{"compound": "monoclinic Fe2AlSi3", "space_group": "P21/c", "method": "r2SCAN", "calculated band gap [eV]": 0.3}
{"compound": "Cs7CuPb8", "space_group": "Pa-3", "method": "r2SCAN+rVV10", "calculated band gap [eV]": 0.7}
{"compound": "hexagonal cesium dichloroiodide (CsICl2)", "space_group": "P63/mmc", "method": "HSE06+D3", "calculated band gap [eV]": 3.5}
{"compound": "cubic ZnBe3Te4", "space_group": "P-43m", "method": "HSE06", "calculated band gap [eV]": 2.6}
{"compound": "triclinic SrCaTa4Si8O28", "space_group": "P1", "method": "HSE06", "calculated band gap [eV]": 5.5}
{"compound": "Pd3P4S2", "space_group": "Pbca", "method": "HSE06+D3", "calculated band gap [eV]": 1.5}
{"compound": "HfTiGeO6", "space_group": "P21/c", "method": "HSE06", "calculated band gap [eV]": 4.7}
{"compound": "tetragonal InRh3S6", "space_group": "I41/amd", "method": "HSE06", "calculated band gap [eV]": 1.4}